DFT results

α-cristobalite SiO2(101) with 4.9 single silanols per nm², reaction O-W(NtBu)2(NMe2)* → O-WH(NtBu)2* + MeN=CH2 (β-hydride elimination; following O-H* + W(NtBu)2(NMe2)2 → O-W(NtBu)2(NMe2)* + HNMe2; the grafted W is bonded to one O of the surface), 1.63 nm² cell
functional: HSE06-D3(BJ)//r2SCAN+rVV10
lowest unoccupied level of the slab (after the step, with any gaseous product gone, relative to vacuum): -2.04 eV

Si$_{0.5}$Ge$_{0.5}$(100)-2×1 with one H saturating the dangling bond of each dimer atom, etch step (*Ge)2(*SiH)Ge• + CH3F(g) → (*Ge)2(*SiH)GeF + CH3(g) (the dangling bond taking F from CH3F), 1.22 nm² surface cell
functional: r2SCAN+rVV10
remark: its k-points omit Γ, so the gap may be too wide; one random arrangement of the alloy
lowest unoccupied level of the slab (after the step, with any gaseous product gone, relative to vacuum): -3.73 eV

otherwise H-covered Si(001)-2×1, reaction Ga(CH3)2* + H* → GaCH3* + CH4(g) (elimination from an adsorbed fragment; the group's CH3 leaves with the other site's H, and its Ga atom bonds to that site) at neighbouring atoms of two dimers in one row (Si-Ga(CH3)2 and Si-H), 2.36 nm² cell
functional: HSE06-D3(BJ)//r2SCAN+rVV10
remark: its k-points omit Γ, so the gap may be too wide
lowest unoccupied level of the slab (after the step, with any gaseous product gone, relative to vacuum): -3.11 eV

Ge(111), with one H on each top Ge atom, etch step (*Ge)Ge(OH)3 + H2O(g) → *GeH + Ge(OH)4(g) (H2O breaking the last Ge-Ge back bond), 1.25 nm² cell
functional: HSE06-D3(BJ)//r2SCAN+rVV10
remark: its k-points omit Γ, so the gap may be too wide
lowest unoccupied level of the slab (after the step, with any gaseous product gone, relative to vacuum): -3.06 eV